DFT results

Crystal & Space group & Method & Electron effective mass [m_e] \\
\hline
Sr2Al2Si2PN5 & P1 & vdW-DF3-opt1 & 0.75 \\
KCaYF6 & P-6 & HISS & 0.63 \\